HSE06 gives O-deficient site (V_O) with 2 F added, close to the a-SiO2/a-InGaZnO4 interface (6.4 Å into the amorphous InGaZnO4 from interface 1) (remark: one site in one model; shallow levels aren't counted) a stable defect charge from VBM to CBM of amorphous InGaZnO4 of 0.00 e.
HISS predicts that oxygen vacancy near the a-Al2O3/a-InGaZnO4 interface (1.2 Å into the amorphous Al2O3 from interface 1) (remark: one site in one model; shallow levels aren't counted; includes a wider rearrangement of the stack; a lower structure may be missing) has a stable defect charge from VBM to CBM of amorphous InGaZnO4 of 2 e.
HSE06 gives hydrogen interstitial near the heterointerface of an amorphous HfO2 film on amorphous InGaZnO4 (5.6 Å into the amorphous HfO2 from interface 2, bonded to 1 O at charge +1, bonded to 2 Hf at charge -1) (remark: one site in one model; shallow levels aren't counted) a stable defect charge from VBM to CBM of amorphous InGaZnO4 of 1 e.